First-principles data

formula & symmetry & system & theory & remark & result \\
\hline
amorphous InGaZnO$_{4}$ quenched at 3 K/ps & - & O atom (bonded to 2 In, 1 Ga and 1 Zn; 3.14 Å from the defect) at an O vacancy holding one H (charge +1; as H on metal; the missing O was bonded to 3 In; nearest metals In at 1.9 Å, In at 2.2 Å, In at 2.3 Å, Ga at 2.9 Å and Ga at 3.5 Å) & r2SCAN & such values missed their lab check; a learned potential made the glass & nuclear quadrupole coupling constant C_Q of ¹⁷O 1.58 MHz; asymmetry η$_{Q}$ of the quadrupole coupling tensor 0.74 \\
Ta(NMe2)5 adsorbed on Ru(0001), with a full layer of H in fcc hollows & - & coverage 0.99 × 10¹⁴ cm⁻², molecular state & r2SCAN+rVV10 in VASP & not checked against measurements; at best metastable, as a reacted form is lower in r2SCAN+rVV10 & adsorption energy, defined as E(adsorbate/surface) − E(surface) − E(free adsorbate) -1.07 eV \\
AlN(10$\bar{1}$0) with all outermost Al and N atoms singly capped by F and H respectively & - & etch step *Al + *NH + HCl(g) + H2O(g) → *Al-Cl + *NH-H + H2O(g) (HCl splitting its H-Cl bond over Al and NH, with H2O as the proton's relay), cell area 0.93 nm² & rev-vdW-DF2//r2SCAN+rVV10 & not checked against measurements & ΔE$_{ads}$ of the co-adsorbed reactant pair (negative if favorable) -0.98 eV; E(separated products) − E(separated reactants) 1.64 eV; relative energy of the adsorbed product state (separated reactants = 0) 1.05 eV \\
clean Cu(111) & - & reaction [C4H9S]* + AlMe2(OiPr) → Me* + [C4H9S]AlMe(OiPr) (AlMe2(OiPr) = isopropoxodimethylaluminium) at a full inhibitor layer of butanethiol (bound by BuSH → C4H9S* + ½ H2; 6.1 per nm²), less one molecule per cell,, surface cell area 1.48 nm² & optB88-vdW//r2SCAN+rVV10 & not checked against measurements; the separated products may be too high & ΔE, separated reactants → separated products 1.02 eV \\
an isolated pair of neutral Be and I atoms & - & lowest electronic state found, the interaction energy over the bare nuclei's repulsion & scalar-relativistic r2SCAN & not checked against measurements; the basis may hold a barely bound electron too tightly & screening function at an interatomic distance of 0.3 Å 0.171 \\
amorphous SiO$_{2}$ with 4.1×10¹⁴ OH/cm² & - & AlCl3 adsorbed on a full inhibitor layer of (dimethylamino)trimethylsilane (bound by SiMe3(NMe2) + H* → SiC3H9* + C2H7N; 2.8 per nm²), cell footprint 1.45 nm², gas pressure set to 10 Pa & transition-state theory on rev-vdW-DF2//r2SCAN+rVV10 & not checked against measurements; one patch of a glass that a learned potential made; the slab has a lower form; with estimated vibrations & log10 of the equilibrium fractional coverage by the intact molecule at 250 °C, ignoring reactions -6.7 \\
vanadium–selenium neutral-atom pair in isolation & - & lowest state found, repulsive part of V(R), classical collision of moving V with stationary Se, lab-frame projectile energy & scalar-relativistic r2SCAN & not checked against measurements & nuclear stopping cross-section ε$_{n}$ at an incident energy of 165 eV 301 eV Å²; nuclear stopping cross-section ε$_{n}$ at an incident energy of 494 eV 554 eV Å²; nuclear stopping cross-section ε$_{n}$ at an incident energy of 1645 eV 932 eV Å²; nuclear stopping cross-section ε$_{n}$ at an incident energy of 4935 eV 1390 eV Å² \\
near-interfacial oxygen vacancy in the SiO$_{2}$/Si(001) system & - & 5.9 Å into the amorphous SiO2 from interface 1, total charge 0, reaction: Si-Si + HF → Si-F + H-Si & HISS & one path at one site in one model; not checked against measurements & activation barrier in the forward direction 0.86 eV; activation energy for the reverse reaction, E$_{a}$,r 2.93 eV; ΔE$_{rxn}$ -2.07 eV \\
clean W(110) & - & reaction MoCl5 → MoCl4* + Cl* at a full inhibitor layer of bis(dimethylamino)dimethylsilane (bound by SiMe2(NMe2)2 → SiC4H12N* + C2H6N*; 1.3 per nm²), less one molecule per cell,, cell footprint 1.48 nm², gas pressure set to 10 Pa & transition-state theory on r2SCAN+rVV10 & not checked against measurements; the product can fall back, so it assumes a further step that takes 1 s; with estimated vibrations & log10 of the site-normalised net rate (s⁻¹) at 250 °C, parallel reactions not considered -0.7; log10 of the site-normalised net rate (s⁻¹) at 400 °C, parallel reactions not considered -0.3; log10 of the site-normalised net rate (s⁻¹) at 550 °C, parallel reactions not considered -0.1 \\
gas-phase Co(CO)$_{2}$(N$_{2}$)⁺ production via e⁻ + Co(CO)$_{2}$(NO)(N$_{2}$) → Co(CO)$_{2}$(N$_{2}$)⁺ + NO + 2e⁻ & - & - & PBE0-D3(BJ)//ωB97X-D3(BJ) & not checked against measurements & 0 K thermochemical limit for the reaction 8.69 eV \\
a-GaZnO (Ga:Zn = 2:1) & - & O atom (bonded to 2 Ga and 1 Zn at 1.84 to 1.91 Å), quenched structure 1, no defects & HSE06 on r2SCAN geometries & such values missed their lab check; a learned potential made the glass & nuclear quadrupole coupling constant C_Q of ¹⁷O 5.86 MHz \\
InAs (indium arsenide) & - & yttrium dopant on an indium site, neutral charge state & HSE06 & - & distance between Y and its 4 nearest As neighbours 2.76 Å; radial force constant k$_{r}$ between Y and each of its 4 nearest As neighbours 5.9 eV/Å² \\
hydroxylated m-ZrO$_{2}$($\bar{1}$11) surface (4.5 bridging OH/nm²) & - & reaction Ru(tmm)(CO)3 → RuC7H6O3* (in which its C bonds to the surface's O; Ru(tmm)(CO)3 = tricarbonyl(trimethylenemethane)ruthenium), surface cell area 1.33 nm² & r2SCAN+rVV10 & this method missed its lab check on barriers & transition-state energy relative to the adsorbed state 0.76 eV; E$_{TS}$ relative to the separated reactants -0.03 eV \\
clean Si(001)-2x1 & - & reaction SnCl4(g) → SnCl3* + Cl* (dissociative adsorption; the two halves go to the two atoms of one dimer) at whichever two nearby dimer atoms give the lowest path (bare Si and bare Si), 2.36 nm² supercell & HSE06-D3(BJ)//r2SCAN+rVV10 & not checked against measurements & reaction energy from separated reactants to product -3.79 eV \\
3C-SiC & F-43m & Mg on Si's site, charge -2 & PBEsol & - & distance between Mg and its 4 nearest C neighbours 2.07 Å; radial force constant k$_{r}$ between Mg and each of its 4 nearest C neighbours 7.5 eV/Å² \\
amorphous HfO$_{2}$ with 6.7×10¹⁴ OH/cm² & - & pentanenitrile adsorbed, cell footprint 1.19 nm², gas pressure set to 10 Pa & transition-state theory on ωB97M-V//r2SCAN+rVV10 & not checked against measurements; one patch of a glass that a learned potential made & log10 of the equilibrium fractional coverage by the intact molecule at 250 °C, ignoring reactions -2.6 \\
gaseous SbHBr & - & name: bromohydridoantimony & ωB97M-V without VV10//ωB97X-D3(BJ) & not checked against measurements & electronic contribution to the mean static polarizability 9.82 Å³ \\
amorphous InGaZnO_x (In/Ga/Zn molar ratio 10/1/1) & - & In atom (bonded to 5 O; 3.61 Å from the defect) at an O vacancy holding one H (charge +1; as H on metal; the missing O was bonded to 2 In, 1 Ga and 1 Zn; nearest metals In at 2.1 Å, Zn at 2.2 Å, In at 2.2 Å, Ga at 2.4 Å and In at 3.6 Å) & HSE06 on r2SCAN geometries & such values missed their lab check, which had only other elements; a learned potential made the glass; the sign means little, as η is near 1 & C_Q (e²qQ/h) of ¹¹⁵In -188 MHz \\
rock salt tantalum carbide & - & yttrium dopant on a tantalum site & PBEsol & not checked against measurements & ΔE$_{f}$ at a hydrostatic volume change ΔV/V$_{0}$ = -1.5% 202 meV; ΔE$_{f}$ at a hydrostatic volume change ΔV/V$_{0}$ = +1.5% -200 meV; ΔE$_{f}$ at -2% biaxial strain in the (001) plane 458 meV; ΔE$_{f}$ at +2% biaxial strain in the (001) plane -433 meV; change in defect formation energy at -1% strain under uniaxial stress along [100] 98 meV; change in defect formation energy at +1% strain under uniaxial stress along [100] -96 meV \\
gas-phase dissociative electron attachment e⁻ + TiCp(NMe2) → TiCp + NMe2⁻ & - & - & ωB97M-V//ωB97X-D3(BJ) & not checked against measurements; a ground state's spin is unsure & 0 K thermochemical limit for the reaction 3.21 eV \\
amorphous In-Ga-Zn oxide (In:Ga:Zn = 1:1:2) & - & In atom (bonded to 5 O; 3.92 Å from the defect) at interstitial H (charge -1; as a hydroxyl; nearest metals Zn at 2.3 Å, Zn at 2.4 Å, In at 2.5 Å, Zn at 2.8 Å and Zn at 3.1 Å) & LAK on r2SCAN geometries & such values missed their lab check, which had only other elements; a learned potential made the glass; metals trap two of the electrons, and in HSE06 such forms are almost never as stable as charge +1; the sign means little, as η is near 1 & C_Q (e²qQ/h) of ¹¹⁵In 210 MHz \\
S vacancy near the interface of a-SiO$_{2}$ on ML MoS$_{2}$ & - & 1.5 Å into the monolayer MoS2 from interface 2, at a site bonded to 3 Mo, Fermi level at the VBM of monolayer MoS2, against orthorhombic S8 & HSE06+D3(BJ) & one site in one model; the defect moves or rebonds away from this site; includes a wider rearrangement of the stack; not converged with the cell's size; not checked against measurements & formation energy (q = +2) 3.32 eV \\
clean (10$\bar{1}$0) face of ZnO in the wurtzite structure & - & etch step CH3Cl(g) → CH3 (on 1 O) + Cl (on 2 Zn) (CH3Cl breaking its C-Cl bond), cell area 1.34 nm² & rev-vdW-DF2//r2SCAN+rVV10 & not checked against measurements & adsorption energy ΔE$_{ads}$ of the unreacted species (more negative = more strongly bound) -0.65 eV; product energy relative to the separated reactants -1.40 eV \\
scission of chemisorbed SiCl$_{2}$N(CH$_{3}$)$_{2}$ into adsorbed SiClN(CH$_{3}$)$_{2}$ and adsorbed Cl on CsCl-type RuSi(110) with Ru/Si termination & - & - & harmonic transition-state theory on rev-vdW-DF2 & this method missed its lab check on barriers & log10(k$_{f}$/s⁻¹) at 200 °C 7.9; log10(k$_{f}$/s⁻¹) at 300 °C 8.9; log10(k$_{f}$/s⁻¹) at 400 °C 9.6; log10 of the backward rate constant in site⁻¹ s⁻¹ at 300 °C and unit coverages 9.8 \\